Experimentally, unstrained SiO2 (phase not stated) has a band gap of 9.0 eV (indirect). SiO2 [P212121] ((010) in-plane biaxial strain of +2%) was studied in HSE, where its theoretical E_gap equals 7.4 eV. CdSnS [P21/m] was studied in HISS+SOC, where its theoretical E_gap equals 0.0 eV. Within r²SCAN, TaRhAuZn [I-4m2] is found to have a theoretical E_gap of 0.0 eV. TaW3Cu2 [Cmmm] was studied in r2SCAN+SOC, where its theoretical E_gap equals 0.0 eV. Within HSEsol, C10H8Br2F2N2Ni [P-1] (at 0.5 GPa) is found to have a theoretical E_gap of 3.5 eV. Within r²SCAN, CaLaAlSn [Amm2] (on the lattice of CaLaGaSn) is found to have a theoretical E_gap of 0.0 eV. Within HSE12s, rambergite (MnS) (AFM ↑↑↓↓) is found to have a theoretical E_gap of 3.1 eV. Sb2AsS2 [C2/m] was studied in HSEsol, where its theoretical E_gap equals 0.6 eV. Within r²SCAN, InAl3SbAs3 [P3m1] (using the GaAl3SbAs3 cell parameters) is found to have a theoretical E_gap of 0.9 eV. Y4Co2InGa3 [Cm] was studied in DFT-LDA, where its theoretical E_gap equals 0.0 eV. Within r2SCAN+rVV10, CdPbMg2O4 [Pmm2] is found to have a theoretical E_gap of 1.5 eV. Within evGW0@r2SCAN, SrPbPBr [Pmm2] is found to have a theoretical E_gap of 1.3 eV. Measurements on unstrained C (diamond, Fd-3m) find a band gap of 5.5 eV (bulk). C [R-3m] (uniaxial strain ∥ [0001]: -1%) was studied in DFT-LDA, where its theoretical E_gap equals 0.0 eV. In experiments on unstrained TiAl (phase not stated), the band gap is 0 eV (metallic, no gap). Within HSE03, L10 TiAl ([110]–[001] shear strain: +3%) is found to have a theoretical E_gap of 0.0 eV. Ti2PtSe6 [C2/m] (at 4.5 gigapascals) was studied in vdW-DF-C09, where its theoretical E_gap equals 0.0 eV. Al2SnO5 [Pnnm] was studied in vdW-DF2, where its theoretical E_gap equals 2.7 eV.